Simulation summary

Within r²SCAN+rVV10, the etch step (*O)2SiF2 + HF(g) + HF(g) → (*O)SiF3 + *OH + HF(g) (HF breaking the Si-O back bond, with a second HF as the proton's relay; once the site has reacted with 1 HF) on α-quartz SiO2(10-10) with 7.6 × 10¹⁴ vicinal silanols cm⁻² (lateral cell size: 1.31 nm²) (remark: not checked against measurements) is found to have a total binding energy of the two coadsorbed reactants relative to the free molecules and surface (negative if bound) of -1.30 eV, a reaction energy ΔE_r (free reactants → free products) of -0.03 eV, an overall reaction energy at the best site identified (reactants and products both separated) of -0.63 eV and an energy of reaction from infinitely separated reactants to surface-bound products prior to desorption of -0.39 eV.